Computed values

With r2SCAN, we obtain for HfAuZn (P$\bar{6}$2m, no. 189) an absorptive part of the interband relative permittivity at 3 eV of 13 and an absorptive part of the interband relative permittivity at 5 eV of 11. Calculations on TbPt2Si2 (I4/mmm) with r2SCAN yield an absorptive part of the interband relative permittivity at 3 eV of 10 and an absorptive part of the interband relative permittivity at 5 eV of 8.0. Calculations on YPd$_2$B$_2$C (I4/mmm, no. 139) with r2SCAN yield an absorptive part of the interband relative permittivity at 3 eV of 13 and an absorptive part of the interband relative permittivity at 5 eV of 6.8. With r2SCAN, we obtain for AgGaSn3 (C2/m) an absorptive part of the interband relative permittivity at 3 eV of 13 and an absorptive part of the interband relative permittivity at 5 eV of 3.6. Calculations on Ca$_2$RhGe$_2$ (P4/mbm, no. 127) with r2SCAN yield an absorptive part of the interband relative permittivity at 0.5 eV of 12, an absorptive part of the interband relative permittivity at 0.75 eV of 17, an absorptive part of the interband relative permittivity at 1 eV of 20, an absorptive part of the interband relative permittivity at 1.25 eV of 16, an absorptive part of the interband relative permittivity at 1.5 eV of 15 and an absorptive part of the interband relative permittivity at 2 eV of 20. Calculations on LaNi$_3$Cu$_2$ (P6/mmm, no. 191) with r2SCAN yield an absorptive part of the interband relative permittivity at 0.5 eV of 32, an absorptive part of the interband relative permittivity at 0.75 eV of 54, an absorptive part of the interband relative permittivity at 1 eV of 47, an absorptive part of the interband relative permittivity at 1.25 eV of 37, an absorptive part of the interband relative permittivity at 1.5 eV of 33 and an absorptive part of the interband relative permittivity at 2 eV of 20. With r²SCAN+rVV10, we obtain for La$_5$Sb$_3$Br (P6$_3$/mcm, no. 193) an absorptive part of the interband relative permittivity at 0.5 eV of 54, an absorptive part of the interband relative permittivity at 0.75 eV of 32, an absorptive part of the interband relative permittivity at 1 eV of 21, an absorptive part of the interband relative permittivity at 1.25 eV of 12, an absorptive part of the interband relative permittivity at 1.5 eV of 8.3 and an absorptive part of the interband relative permittivity at 2 eV of 5.6. Calculations on Cu$_3$Ag$_2$Al$_2$ (C2/m, no. 12) with r2SCAN yield an absorptive part of the interband relative permittivity at 3 eV of 11 and an absorptive part of the interband relative permittivity at 5 eV of 5.1. With r2SCAN, we obtain for CoB (Cmcm, no. 63) an absorptive part of the interband relative permittivity at 3 eV of 15 and an absorptive part of the interband relative permittivity at 5 eV of 9.3. With r2SCAN, we obtain for La$_4$IrPd$_2$ (C2/m, no. 12) an absorptive part of the interband relative permittivity at 3 eV of 12 and an absorptive part of the interband relative permittivity at 5 eV of 8.0. With r2SCAN, we obtain for RhPtCuSn (F$\bar{4}$3m, no. 216) an absorptive part of the interband relative permittivity at 0.5 eV of 29, an absorptive part of the interband relative permittivity at 0.75 eV of 24, an absorptive part of the interband relative permittivity at 1 eV of 20, an absorptive part of the interband relative permittivity at 1.25 eV of 18, an absorptive part of the interband relative permittivity at 1.5 eV of 17 and an absorptive part of the interband relative permittivity at 2 eV of 12. Calculations on SrAgAuSn$_2$ (I$\bar{4}$m2, no. 119) with r2SCAN yield an absorptive part of the interband relative permittivity at 3 eV of 15 and an absorptive part of the interband relative permittivity at 5 eV of 5.3. Calculations on ThAgSn (P6$_3$/mmc, no. 194) with r2SCAN yield an absorptive part of the interband relative permittivity at 3 eV of 14 and an absorptive part of the interband relative permittivity at 5 eV of 9.6. With r2SCAN, we obtain for Cu$_2$Au$_5$Ga (I4/mmm, no. 139) an absorptive part of the interband relative permittivity at 0.5 eV of 107, an absorptive part of the interband relative permittivity at 0.75 eV of 67, an absorptive part of the interband relative permittivity at 1 eV of 26, an absorptive part of the interband relative permittivity at 1.25 eV of 14, an absorptive part of the interband relative permittivity at 1.5 eV of 12 and an absorptive part of the interband relative permittivity at 2 eV of 10. With r2SCAN, we obtain for ZrFe$_4$Sb (F$\bar{4}$3m, no. 216) an absorptive part of the interband relative permittivity at 0.5 eV of 34, an absorptive part of the interband relative permittivity at 0.75 eV of 33, an absorptive part of the interband relative permittivity at 1 eV of 42, an absorptive part of the interband relative permittivity at 1.25 eV of 54, an absorptive part of the interband relative permittivity at 1.5 eV of 41 and an absorptive part of the interband relative permittivity at 2 eV of 31. With r2SCAN, we obtain for LaPtAl$_2$Si (I4mm, no. 107) an absorptive part of the interband relative permittivity at 3 eV of 15 and an absorptive part of the interband relative permittivity at 5 eV of 8.6. With r2SCAN, we obtain for LaRh$_2$Al$_2$ (I4/mmm, no. 139) an absorptive part of the interband relative permittivity at 0.5 eV of 85, an absorptive part of the interband relative permittivity at 0.75 eV of 61, an absorptive part of the interband relative permittivity at 1 eV of 40, an absorptive part of the interband relative permittivity at 1.25 eV of 27, an absorptive part of the interband relative permittivity at 1.5 eV of 21 and an absorptive part of the interband relative permittivity at 2 eV of 18. With r²SCAN+rVV10, we obtain for Rb$_3$Ag$_2$PdBr$_9$ (P$\bar{3}$m1, no. 164) an absorptive part of the interband relative permittivity at 0.5 eV of 23, an absorptive part of the interband relative permittivity at 0.75 eV of 22, an absorptive part of the interband relative permittivity at 1 eV of 14, an absorptive part of the interband relative permittivity at 1.25 eV of 8.3, an absorptive part of the interband relative permittivity at 1.5 eV of 5.7 and an absorptive part of the interband relative permittivity at 2 eV of 3.1. Calculations on Sm$_2$Mn$_3$Cu$_9$P$_7$ (P$\bar{6}$, no. 174) with r2SCAN yield an absorptive part of the interband relative permittivity at 0.5 eV of 15, an absorptive part of the interband relative permittivity at 0.75 eV of 13, an absorptive part of the interband relative permittivity at 1 eV of 18, an absorptive part of the interband relative permittivity at 1.25 eV of 21, an absorptive part of the interband relative permittivity at 1.5 eV of 24 and an absorptive part of the interband relative permittivity at 2 eV of 21. With r2SCAN, we obtain for Ir2GeSb (Pmc21) an absorptive part of the interband relative permittivity at 0.5 eV of 6.5, an absorptive part of the interband relative permittivity at 0.75 eV of 8.4, an absorptive part of the interband relative permittivity at 1 eV of 8.4, an absorptive part of the interband relative permittivity at 1.25 eV of 11, an absorptive part of the interband relative permittivity at 1.5 eV of 15 and an absorptive part of the interband relative permittivity at 2 eV of 18. Calculations on Ca$_2$MgAsN (P4/mmm, no. 123) with r2SCAN yield an absorptive part of the interband relative permittivity at 3 eV of 6.3 and an absorptive part of the interband relative permittivity at 5 eV of 8.3. Calculations on Nb$_3$Cr$_2$Ru (P4/mmm, no. 123) with r2SCAN yield an absorptive part of the interband relative permittivity at 3 eV of 26 and an absorptive part of the interband relative permittivity at 5 eV of 17. Calculations on Ag$_2$Zn$_4$Al$_3$ (P3m1, no. 156) with r2SCAN yield an absorptive part of the interband relative permittivity at 3 eV of 5.8 and an absorptive part of the interband relative permittivity at 5 eV of 1.8. With r2SCAN, we obtain for NiAs-type BeTe (P63/mmc) an absorptive part of the interband relative permittivity at 3 eV of 12 and an absorptive part of the interband relative permittivity at 5 eV of 11.